TiIr2 (100) surface (space group Cmmm), 3.8-Å-thick slab by GGA-PBEsol => density of states within about 0.2 eV of the Fermi level 1.357 states/eV per atom
Ca5Ag (101) surface (space group P4/mmm), 11.0-Å-thick slab by PET-OMAD-S (machine-learned potential) => surface energy 0.53 J/m²
In3Al3As2Sb4 (space group Cm), tellurium substituting for antimony (TeSb) (site 4 of 4), 25% Te doping by GGA-PBEsol => theoretical gap between filled and empty levels 0.000 eV
H6NC2OCl (space group P21/m) by DD-r2SCANH => theoretical widest gap near the Fermi level 8.129 eV, theoretical gap between filled and empty levels 8.129 eV